Computed values

Calculations on Ba3Sn2O7 [Cmmm] with HSE yield a calculated band gap of 3.4 eV. With r²SCAN, we obtain for InGa5Sb6 [Pmm2] a density of 5.540 g/cm³, a mean distance to the nearest neighbour of 2.668 Å, a lattice constant a of 4.387 Å, a lattice constant b of 13.18 Å, a lattice constant c of 6.189 Å and a mean distance from the Sb site to its 4 nearest neighbours of 2.687 Å. Calculations on LiCaRuGa3 [R3m] with PET-OMAD-S (machine-learned potential) yield a lowest optical phonon at the zone centre (negative if imaginary) of 101.9 cm⁻¹. Calculations on Ta3In [P4/mmm] with vdW-DF3-opt1 yield a volume of 19 Å³/atom. With mBJ, we obtain for Al2BP3 [I-4m2] an electron effective mass of 0.40 m_e. With GGA-PBEsol, we obtain for Cu2ZnSiSe2Te2 [Fmm2] a shear modulus (Hill average) of 27.63 GPa, a Young's modulus (Hill average) of 72.59 GPa, a Poisson's ratio (Hill average) of 0.313, a longitudinal speed of sound in a polycrystal of 4.244 km/s, a transverse speed of sound in a polycrystal of 2.212 km/s and an elastic Debye temperature of 258.0 K. Calculations on KAuC2 [P4/mmm] with r²SCAN yield a volume of 23 Å³/atom. With rMS-RPBEl, we obtain for Ba2MnO3 [Immm] (remark: doubtful: it includes the strain energy of another functional's geometry) a formation energy of -2.2 eV/atom. With r²SCAN, we obtain for Y3NiAl5 [P-62m] a resistivity at 300 K of 25 μΩ cm. Calculations on Si5C3 [R3m] (+1% uniaxial strain along [0001]) with GGA-PBEsol yield a lowest optical phonon at the zone centre (negative if imaginary) of 81.43 cm⁻¹. With HSE, we obtain for NiGaO3 [P63/mmc] a density of states within about 0.2 eV of the Fermi level of 0.146 states/eV per atom, a spin polarisation near the Fermi level of 100 % and a largest spin moment on one atom of 1.302 μB. Calculations on InAl2PAs2 [I-4m2] (at 3 GPa) with GGA-PBEsol yield a lowest optical phonon at the zone centre (negative if imaginary) of 57.59 cm⁻¹, a mean lattice thermal conductivity at 300 K of 15.24 W/(m K), a lattice thermal conductivity across the c axis at 300 K of 17.84 W/(m K) and a mean lattice thermal conductivity at 300 K with a single isotope of each element of 15.26 W/(m K). Calculations on HgCu4 [I4/m] with GGA-PBEsol yield a volume of 13 Å³/atom. With GGA-PBEsol, we obtain for MgCd4Se5 [R3m] (-2.4% biaxial strain in the (0001) plane) a lowest optical phonon at the zone centre (negative if imaginary) of 22.60 cm⁻¹. With HSE, we obtain for V2SiO5 [I41/amd] (-1.5% [001] uniaxial strain) a largest spin moment on one atom of 1.882 μB. With HSE, we obtain for CuGa3Sb2Te2 [P-4m2] a calculated smallest direct gap of 0.601 eV and a hole mass (harmonic mean over directions) of 0.121 m_e.